Calculated properties

Boltzmann equation in r2SCAN+rVV10 run on Ga2GeS in I-42d finished: κL anisotropy (max/min) at 300 K from the r²SCAN phonon BTE = 1.01, smallest eigenvalue of the κL tensor at 300 K (r2SCAN-BTE) = 10.68 W m⁻¹ K⁻¹, mean relative phonon linewidth at 300 K (dispersion-corrected r2SCAN) = 1.5 %, directionally averaged lattice thermal conductivity κL at 300 K from the r2SCAN phonon BTE = 10.77 W m⁻¹ K⁻¹
r2SCAN+rVV10 run on CdAlSbS(11-20) slab in R3m finished: valence band maximum below the vacuum level = 5.28 eV
r2SCAN run on Y2AuAl in Fm-3m finished: density = 7.03 g/cm^3, decomposition energy (negative if stable) = 97 meV/atom, cohesive energy Ec = 4.44 eV per atom, N(EF) = 0.53 per eV per atom
the bands' velocities (r2SCAN, with PBEsol's spin-orbit correction) run on Zr5NiSn3 in P63/mcm finished: plasma frequency (r2SCAN, with any SOC correction) = 2.85 eV
r2SCAN+rVV10 run on Er4O4S3 in Amm2 finished: G = 54 GPa, Young's modulus (Y) = 140 GPa
r2SCAN run on ScMg3Pt4 in Pmma finished: a* − b* = -8.7
rev-vdW-DF2 run on InAsS in Pnma finished: frequency of the highest optical mode at q = 0 neglecting LO–TO splitting = 291 1/cm
r2SCAN+rVV10 run on CdP2 (cadmium diphosphide) in Pna21, (110)-oriented surface finished: surface formation energy = 0.74 J/m^2